[PBEsol] low-cristobalite SiO2(101) (single-silanol coverage: 4.9 nm⁻²), band of the bend of OH bonded to B (mixed with the B-O stretch of OH bonded to B; the lower in wavenumber of 2 such; one mode per cell) at the reacting site before the step B-O-H* + HfCl4 → B-O-HfCl3* + HCl (earlier: BCl3 binds at O-H and loses Cl as HCl, then H2O replaces the grafted group's Cl with OH, releasing HCl (twice)), supercell cross-section 1.6 nm² (remark: not checked against measurements): surface-normal component of the infrared intensity per cell = 11 km/mol